reduced-density amorphous InGaZnO4 (ρ = 5.53 g cm⁻³), O atom (bonded to 2 In, 1 Ga and 1 Zn; to 1 In, 1 Ga and 1 Zn without the defect; 2.62 Å from the defect) at interstitial H (charge -1; as a hydroxyl; nearest metals In at 2.5 Å, Ga at 2.5 Å, Ga at 2.6 Å, Zn at 2.6 Å and In at 3.1 Å)
functional: r2SCAN meta-GGA
remark: such values missed their lab check; a learned potential made the glass; metals trap two of the electrons, and in HSE06 such forms are almost never as stable as charge +1; includes a lasting rearrangement of the glass; the sign means little, as η is near 1
C_Q (e²qQ/h) of ¹⁷O: -2.60 MHz
η_Q: 0.99